First-principles data

Au5Ag in No. 187, Zn_Ag, on 1 of 4 sublattice sites; r²SCAN; density of states within about 0.4 eV of the Fermi level 0.291 states/eV per atom
D022 VPt3 in No. 139, Ni_Pt (site 1 of 2), on 1 of 24 sublattice sites; r²SCAN (remark: doubtful); density of states within about 0.4 eV of the Fermi level 0.852 states/eV per atom; spin polarisation near the Fermi level 40.17 %; net spin moment of the cell 7.737 μB; largest spin moment on one atom 1.468 μB